PBE predicts that In$_{6}$Al$_{2}$N$_{7}$As [Cm, No. 8] has a formation energy of -0.07 eV per atom.
PBE+U predicts that K4NaMnO4 [Pmmn] has a formation energy of -1.56 eV per atom.
PET-MAD-S 1.6 (machine-learned potential) gives MoSSe [P6$_{3}$mc, No. 186] (remark: doubtful: it includes the strain energy of another functional's geometry) a formation energy of -0.85 eV per atom.
SevenNet-l3i5 (machine-learned potential) gives RbCd$_{2}$BO$_{3}$F$_{2}$ [R32, No. 155] a formation energy of -1.98 eV per atom.
r2SCAN predicts that the sodium silver chloride NaAgCl$_{2}$ [P3m1, No. 156] has a formation energy of -1.35 eV per atom.
LDA predicts that the hafnium zirconium nitride HfZrN [Pm, No. 6] (remark: doubtful: it includes the strain energy of another functional's geometry) has a formation energy of -1.68 eV per atom.
LDA predicts that calcite-type GaBO$_{3}$ has a formation energy of -2.42 eV per atom.
PET-OMAD-S (machine-learned potential) predicts that the silver gallium antimonide Ag$_{6}$GaSb [Pmm2, No. 25] has a formation energy of 0.00 eV per atom.